Computed values

With r2SCAN+rVV10, we obtain for the band of the O-H stretch of OH bonded to Si (2 modes per cell) at the reacting site before the step O-H* + Hf(NEtMe)4 → O-Hf(NEtMe)3* + HNEtMe on Si(100)-(2×1):H,OH (one of each per dimer, OH at the same end of every dimer in a row) (cell area 1.2 nm²) (remark: not checked against measurements; this method's intensities are noisy on Si and Ge, and weak ones by twofold or more) an I$_{IR}$ per cell (E ⊥ surface) of 43 km/mol.

Calculations on the band of the symmetric C-H stretch of CH3 bonded to N (2 modes per cell) at the reacting site after the step O-H* + SiMe2(NMe2)2 → O-SiMe(NMe2)2* + CH4 on amorphous SiO2 with 4.1 OH per nm² (1.5 nm² cell) with r2SCAN+rVV10 (remark: not checked against measurements; one small patch, and a learned potential made the glass; the product may have lower forms) yield an I$_{IR}$ per cell (E ⊥ surface) of 19 km/mol.